Task: estimate the ωB97X-D3(BJ) result for the gas-phase ligand exchange Ir(acac)(CO)2 + Si2H6 → IrH(CO)2 + CH3C(O)CHC(CH3)OSiH2SiH3 (acac: acetylacetonate).
Answer: ΔSTS (298 K, 1 bar, singlet, step 1 of 2, vs. separated reactants) -156.8 J/(mol K) and zero-point energy contribution to the transition-state enthalpy relative to the separated reactants (singlet pathway, step 1 of 2) 0.8 kJ mol⁻¹

Task: estimate the ωB97X-D3(BJ) result for the gas-phase reaction Al(CH3CH(CH3)O)(CH3)2 + HOSiH2OSiH2OH → Al(OSiH2OSiH2OH)(CH3CH(CH3)O)(CH3) + CH4 (path: direct proton transfer from the second OH; second reactant: a molecular model of a pair of neighbouring silanols; surface modeled: silica).
Answer: ΔSTS (298 K, 1 bar, singlet, step 1 of 2, vs. separated reactants) -230.0 J/(mol K) and zero-point energy contribution to the transition-state enthalpy relative to the separated reactants (singlet pathway, step 1 of 2) -0.8 kJ mol⁻¹